First-principles data

Task: estimate the r2SCAN+rVV10, from the optical spectrum result for KBaCu4As4 (Cmmm).
Answer: intraband plasma frequency 3.32 eV